Computed values

gaseous S(NHMe), name: (methylamido)sulfur
functional: ωB97M-V//ωB97X-D3(BJ)
remark: not checked against measurements
electron affinity E(optimized neutral) − E(optimized anion): 1.08 eV

gaseous Mo(CO)5, name: pentacarbonylmolybdenum
functional: PBE0-D3(BJ)//ωB97X-D3(BJ)
electron affinity E(optimized neutral) − E(optimized anion): 2.00 eV

gaseous Cu(acac)(NCMe), name: (acetonitrile)(acetylacetonato)copper
functional: B2GP-PLYP-D3(BJ)//ωB97X-D3(BJ)
remark: not checked against measurements; the ion may have a lower form
adiabatic electron affinity (anion optimises to a rearranged structure): -0.07 eV

gaseous Cu(nacnac)(NCMe), name: (acetonitrile)(N,N'-dimethyl-2,4-pentanediiminato)copper
functional: r2SCAN-D4//ωB97X-D3(BJ)
remark: not checked against measurements; the ion may have a lower form; the ion is at best metastable; a dipole-bound anion wouldn't show in this basis
electron affinity E(optimized neutral) − E(optimized anion): -0.23 eV

gaseous ZrH3, name: zirconium trihydride
functional: PBE0-D3(BJ)//ωB97X-D3(BJ)
remark: a ground state's spin is unsure
electron affinity E(optimized neutral) − E(optimized anion): 0.78 eV

gaseous VCpF, name: (cyclopentadienyl)fluorovanadium
functional: r2SCAN-D4//ωB97X-D3(BJ)
remark: not checked against measurements; a ground state's spin is unsure; the ion is at best metastable; a dipole-bound anion wouldn't show in this basis
electron affinity E(optimized neutral) − E(optimized anion): 0.06 eV

gaseous WO3, name: tungsten trioxide
functional: r2SCAN-D4//ωB97X-D3(BJ)
electron affinity E(optimized neutral) − E(optimized anion): 3.39 eV

gaseous AgCl, name: silver monochloride
functional: PBE0-D3(BJ)//ωB97X-D3(BJ)
electron affinity E(optimized neutral) − E(optimized anion): 1.55 eV

gaseous As(NH2)(OtBu)2, name: aminobis(tert-butoxy)arsine
functional: ωB97M-V//ωB97X-D3(BJ)
remark: not checked against measurements; the ion is at best metastable
electron affinity E(optimized neutral) − E(optimized anion): -0.16 eV
vertical detachment energy (VDE) of the anion: 1.76 eV

gaseous W(CO)4(NCMe), name: (acetonitrile)tetracarbonyltungsten
functional: B2GP-PLYP-D3(BJ)//ωB97X-D3(BJ)
remark: not checked against measurements; the ion may have a lower form
electron affinity E(optimized neutral) − E(optimized anion): 1.55 eV

gaseous Pt(C2Me2)(CO), name: (2-butyne)(carbonyl)platinum
functional: ωB97M-V//ωB97X-D3(BJ)
remark: not checked against measurements
electron affinity E(optimized neutral) − E(optimized anion): 0.66 eV

gaseous SnH3(NEt2), name: (diethylamido)trihydridotin
functional: CCSD(T)//ωB97X-D3(BJ)
remark: not checked against measurements; the ion is at best metastable
electron affinity E(optimized neutral) − E(optimized anion): -0.20 eV
vertical detachment energy (VDE) of the anion: 1.17 eV